Simulation summary

Sb (No. 166)
functional: r²SCAN+rVV10
layer exfoliation energy: 23.4 meV/Å^2
E_exfol/atom: 190 meV per atom
exfoliation energy E_exf with the layer frozen at its bulk geometry: 32.5 meV/Å^2

LiSrSeCl (No. 166)
functional: r²SCAN+rVV10
layer exfoliation energy: 14.0 meV/Å^2
E_exfol/atom: 30 meV per atom
IE (monolayer): 6.51 eV
electron affinity EEA of the free-standing monolayer: 2.53 eV

SrCoP (No. 129)
functional: r²SCAN+rVV10
layer exfoliation energy: 58.1 meV/Å^2
E_exfol/atom: 141 meV per atom
Fermi-level DOS of the isolated layer: 0.69 per eV per atom
single-layer work function Φ: 3.17 eV
net magnetisation M of the isolated layer: 0.46 μB per formula unit

GeS (No. 63)
functional: r²SCAN+rVV10
layer exfoliation energy: 30.9 meV/Å^2
E_exfol/atom: 114 meV per atom
IE (monolayer): 4.75 eV
electron affinity EEA of the free-standing monolayer: 3.20 eV
out-of-plane distance between a layer's outermost nuclei: 2.41 Å

ZrTeS (No. 160)
functional: r²SCAN+rVV10
layer exfoliation energy: 16.7 meV/Å^2
E_exfol/atom: 71 meV per atom
exfoliation energy relative to a lower-energy bulk stacking: 18.3 meV/Å^2

TeO2 (No. 61)
functional: r²SCAN+rVV10
layer exfoliation energy: 27.7 meV/Å^2
E_exfol/atom: 69 meV per atom
IE (monolayer): 6.19 eV
electron affinity EEA of the free-standing monolayer: 3.13 eV

Y3Zr2N4 (No. 164)
functional: r²SCAN+rVV10
layer exfoliation energy: 166.6 meV/Å^2
E_exfol/atom: 180 meV per atom
Fermi-level DOS of the isolated layer: 0.42 per eV per atom
single-layer work function Φ: 4.01 eV
out-of-plane distance between a layer's outermost nuclei: 10.80 Å

RaPb2I6 (No. 12)
functional: r²SCAN+rVV10
layer exfoliation energy: 9.6 meV/Å^2
E_exfol/atom: 65 meV per atom
exfoliation energy relative to a lower-energy bulk stacking: 10.1 meV/Å^2

GdSI (No. 59)
functional: r²SCAN+rVV10
layer exfoliation energy: 11.6 meV/Å^2
E_exfol/atom: 44 meV per atom
IE (monolayer): 7.00 eV

NiCo3O8 (No. 166)
functional: r²SCAN+U+rVV10
layer exfoliation energy: 22.5 meV/Å^2
E_exfol/atom: 51 meV per atom
IE (monolayer): 8.75 eV
electron affinity EEA of the free-standing monolayer: 7.22 eV

MnTa2Se6 (No. 12)
functional: r²SCAN+rVV10
layer exfoliation energy: 24.3 meV/Å^2
E_exfol/atom: 87 meV per atom
Fermi-level DOS of the isolated layer: 0.39 per eV per atom
single-layer work function Φ: 5.12 eV
net magnetisation M of the isolated layer: 3.89 μB per formula unit

NaInGeS3 (No. 11)
functional: r²SCAN+rVV10
layer exfoliation energy: 30.0 meV/Å^2
E_exfol/atom: 63 meV per atom
IE (monolayer): 5.81 eV
electron affinity EEA of the free-standing monolayer: 3.52 eV

As4Se2S3 (No. 15)
functional: r²SCAN+rVV10
layer exfoliation energy: 18.8 meV/Å^2
E_exfol/atom: 86 meV per atom
IE (monolayer): 5.01 eV
electron affinity EEA of the free-standing monolayer: 3.91 eV

AuMo6Te6 (No. 12)
functional: r²SCAN+rVV10
layer exfoliation energy: 21.7 meV/Å^2
E_exfol/atom: 69 meV per atom
Fermi-level DOS of the isolated layer: 0.29 per eV per atom
single-layer work function Φ: 4.88 eV
out-of-plane distance between a layer's outermost nuclei: 6.42 Å

C12H12O6P2Pb (C2/c)
functional: r²SCAN+rVV10
layer exfoliation energy: 12.5 meV/Å^2
E_exfol/atom: 9 meV per atom
IE (monolayer): 5.79 eV

HfTeS (No. 156)
functional: r²SCAN+rVV10
layer exfoliation energy: 18.3 meV/Å^2
E_exfol/atom: 76 meV per atom
work function difference ΔΦ between the two faces of the monolayer: 0.03 eV

VBr2 (No. 164)
functional: r²SCAN+U+rVV10
layer exfoliation energy: 13.5 meV/Å^2
E_exfol/atom: 56 meV per atom
IE (monolayer): 5.94 eV
electron affinity EEA of the free-standing monolayer: 2.77 eV

ScTa2S6 (No. 12)
functional: r²SCAN+rVV10
layer exfoliation energy: 20.6 meV/Å^2
E_exfol/atom: 72 meV per atom
exfoliation energy relative to a lower-energy bulk stacking: 20.8 meV/Å^2
Fermi-level DOS of the isolated layer: 0.34 per eV per atom
single-layer work function Φ: 5.39 eV

GeAsP (P1)
functional: r²SCAN+rVV10
layer exfoliation energy: 26.3 meV/Å^2
E_exfol/atom: 111 meV per atom
work function difference ΔΦ between the two faces of the monolayer: 0.44 eV
out-of-plane distance between a layer's outermost nuclei: 3.21 Å

PdCrTe4 (P2/m)
functional: r²SCAN+rVV10
layer exfoliation energy: 29.9 meV/Å^2
E_exfol/atom: 137 meV per atom
exfoliation energy E_exf with the layer frozen at its bulk geometry: 39.3 meV/Å^2
Fermi-level DOS of the isolated layer: 0.25 per eV per atom
single-layer work function Φ: 5.22 eV

PtIrS4 (C2/m)
functional: r²SCAN+rVV10
layer exfoliation energy: 41.1 meV/Å^2
E_exfol/atom: 149 meV per atom
exfoliation energy relative to a lower-energy bulk stacking: 41.9 meV/Å^2
Fermi-level DOS of the isolated layer: 0.52 per eV per atom
single-layer work function Φ: 6.24 eV

LiGa(NH2)4 (No. 4)
functional: r²SCAN+rVV10
layer exfoliation energy: 15.4 meV/Å^2
E_exfol/atom: 23 meV per atom
IE (monolayer): 4.90 eV
electron affinity EEA of the free-standing monolayer: 1.11 eV

BiAsSe (No. 12)
functional: r²SCAN+rVV10
layer exfoliation energy: 28.5 meV/Å^2
E_exfol/atom: 78 meV per atom
single-layer work function Φ: 4.81 eV
out-of-plane distance between a layer's outermost nuclei: 7.16 Å
center-to-center distance between adjacent layers in the bulk: 10.10 Å

Ta2CSeS (No. 156)
functional: r²SCAN+rVV10
layer exfoliation energy: 26.0 meV/Å^2
E_exfol/atom: 49 meV per atom
Fermi-level DOS of the isolated layer: 0.20 per eV per atom
work function difference ΔΦ between the two faces of the monolayer: 0.59 eV
out-of-plane distance between a layer's outermost nuclei: 5.72 Å